DFT results

PH$_3$ adsorbate on the clean (110) surface of copper, 0.93 intact molecules per nm² by vdW-DF2 → minimum P-Cu distance between adsorbate P and surface Cu 2.32 Å